DFT results

r2SCAN meta-GGA predicts that ordered Al-for-Si substitution (1 per 16 Si sites) in Si in #227 (charge-neutral Si$_{15}$Al cell with F-43m symmetry, sheared on the (111) plane in the [11-2] direction, remaining stresses relaxed to zero) has a change in volume when sheared to 42% strain of -6.8 %.